DFT (r2SCAN) gives alpha-quartz-type gallium arsenate (No. 152) (remark: signs depend on the cell's orientation) a piezoelectric stress coefficient (e11) of 0.24 C/m² and a piezoelectric stress coefficient (e14) of 0.16 C/m².
r2SCAN+U and HSE06 gives NiCr₂GeO₆ (No. 146) (remark: signs depend on the cell's orientation) a piezoelectric stress coefficient (e11) of -0.11 C/m², a piezoelectric stress coefficient (e14) of 0.07 C/m², a piezoelectric stress coefficient (e15) of -0.35 C/m², a piezoelectric stress coefficient (e22) of -0.19 C/m², a piezoelectric stress coefficient (e31) of -0.34 C/m² and a piezoelectric stress coefficient (e33) of -0.22 C/m².
DFT (r2SCAN) gives Na₃BiO₃ (No. 217) (remark: signs depend on the cell's orientation) a piezoelectric stress coefficient (e14) of -0.02 C/m².
r2SCAN+rVV10 and r2SCAN gives InPSe3S (P1) (remark: signs depend on the cell's orientation) a piezoelectric stress coefficient (e21) of -0.03 C/m², a piezoelectric stress coefficient (e22) of 0.03 C/m², a piezoelectric stress coefficient (e23) of -0.02 C/m², a piezoelectric stress coefficient (e24) of -0.06 C/m², a piezoelectric stress coefficient (e25) of 0.04 C/m² and a piezoelectric stress coefficient (e26) of 0.02 C/m².
DFT (r2SCAN) predicts that Sr₄Al₆O₁₂S (No. 217) (remark: signs depend on the cell's orientation) has a piezoelectric stress coefficient (e14) of 0.65 C/m².
r2SCAN+rVV10 and r2SCAN predicts that In2Se3 (Cc) (remark: signs depend on the cell's orientation) has a piezoelectric stress coefficient (e31) of -0.09 C/m², a piezoelectric stress coefficient (e32) of -0.12 C/m², a piezoelectric stress coefficient (e33) of 0.19 C/m² and a piezoelectric stress coefficient (e35) of 0.02 C/m².
DFT (r2SCAN) gives AgZn₃InS₅ (No. 1) (remark: signs depend on the cell's orientation) a piezoelectric stress coefficient (e21) of -0.01 C/m², a piezoelectric stress coefficient (e22) of -0.01 C/m², a piezoelectric stress coefficient (e23) of -0.01 C/m², a piezoelectric stress coefficient (e24) of -0.01 C/m², a piezoelectric stress coefficient (e25) of -0.01 C/m² and a piezoelectric stress coefficient (e26) of -0.14 C/m².
r2SCAN+rVV10 and r2SCAN predicts that gray selenium (remark: signs depend on the cell's orientation) has a piezoelectric stress coefficient (e11) of -0.51 C/m² and a piezoelectric stress coefficient (e14) of -0.06 C/m².
r2SCAN+rVV10 and HSE06 predicts that (O2)SnF5 (C2) (remark: signs depend on the cell's orientation) has a piezoelectric stress coefficient (e34) of -0.14 C/m² and a piezoelectric stress coefficient (e36) of -0.11 C/m².
DFT (r2SCAN) gives AgZn₃GaS₅ (No. 1) (remark: signs depend on the cell's orientation) a piezoelectric stress coefficient (e11) of -0.19 C/m², a piezoelectric stress coefficient (e12) of 0.15 C/m², a piezoelectric stress coefficient (e13) of 0.15 C/m², a piezoelectric stress coefficient (e14) of 0.00 C/m², a piezoelectric stress coefficient (e15) of 0.00 C/m² and a piezoelectric stress coefficient (e16) of 0.00 C/m².
DFT (r2SCAN) gives LaVN₃ (No. 1) (remark: signs depend on the cell's orientation) a piezoelectric stress coefficient (e31) of -1.33 C/m², a piezoelectric stress coefficient (e32) of -0.15 C/m², a piezoelectric stress coefficient (e33) of -2.04 C/m², a piezoelectric stress coefficient (e34) of 0.52 C/m², a piezoelectric stress coefficient (e35) of 0.30 C/m² and a piezoelectric stress coefficient (e36) of -0.10 C/m².
DFT (r2SCAN) gives Na2ZnSi3O8 (P21) (remark: signs depend on the cell's orientation) a piezoelectric stress coefficient (e34) of 0.03 C/m² and a piezoelectric stress coefficient (e36) of 0.07 C/m².
DFT (r2SCAN) gives Ba₅Ir₂O₉ (No. 150) (remark: signs depend on the cell's orientation) a piezoelectric stress coefficient (e11) of -0.04 C/m² and a piezoelectric stress coefficient (e14) of 0.01 C/m².
DFT (r2SCAN) gives Zr₂Pt₂GaBi (No. 122) (remark: signs depend on the cell's orientation) a piezoelectric stress coefficient (e14) of -0.08 C/m² and a piezoelectric stress coefficient (e36) of -0.01 C/m².
r2SCAN+U and HSE06 gives SrLaMnSnO₆ (No. 1) (remark: signs depend on the cell's orientation) a piezoelectric stress coefficient (e21) of -0.04 C/m², a piezoelectric stress coefficient (e22) of -0.10 C/m², a piezoelectric stress coefficient (e23) of -0.18 C/m², a piezoelectric stress coefficient (e24) of 0.01 C/m², a piezoelectric stress coefficient (e25) of -0.06 C/m² and a piezoelectric stress coefficient (e26) of 0.08 C/m².
DFT (r2SCAN) predicts that Zr2Pt2GaSb (I-42d) (remark: signs depend on the cell's orientation) has a piezoelectric stress coefficient (e14) of -0.21 C/m² and a piezoelectric stress coefficient (e36) of -0.18 C/m².